Simulation summary

- bare Cu(100) surface, reacted SiH3(NiPr2) (split into C6H16NSi (on Cu) and H (on Cu)), at a coverage of 0.99/nm²: r²SCAN on r²SCAN+rVV10 geometries (remark: other products may be lower) adsorbate-modified work function 3.91 eV
- bare Pt(111) surface, adsorbed product of the step TiCl3* → TiCl2* + Cl* (earlier: TiCl4 dissociates at its bond to Cl), at a coverage of 0.94/nm²: r²SCAN on r²SCAN+rVV10 geometries (remark: the program warned about the relaxation's electronic state; the product may have lower forms) adsorbate-modified work function 5.71 eV
- bare W(110) surface, reacted CF3 (split into CF (on W) and 2 × F (on W)), at a coverage of 0.88/nm²: r²SCAN on r²SCAN+rVV10 geometries (remark: other products may be lower) adsorbate-modified work function 5.18 eV
- clean (100) surface of TiN, intact adsorbed TiF4, at a coverage of 0.86/nm²: r²SCAN on r²SCAN+rVV10 geometries adsorbate-modified work function 3.39 eV